NaLuGe (Pnma) by DFT (r2SCAN) → net spin moment 0.00 μB/atom